Simulation summary

PBEsol on r²SCAN+rVV10 geometries predicts that a free-standing (-111) slab of monoclinic (P21/c) ZrO2 with 6 cation layers (bare, doped with 2 Ga for Zr and 1 O vacancy per 44 Å² cell, dopants in the middle layers) (remark: not checked against measurements) has a solution energy per Ga, taking up β-Ga2O3 and giving off monoclinic ZrO2 of 1.223 eV per Ga and an unsigned change in vacuum-level step relative to the undoped film of 0.09 eV.